Computed values

| compound | symmetry | case | theory | electronic density of states near the Fermi level (within about 0.2 eV) [states/eV per atom] |
|---|---|---|---|---|
| TiRe2S4Se2 | P3m1 | at 1 GPa | rev-vdW-DF2 | 0.658 |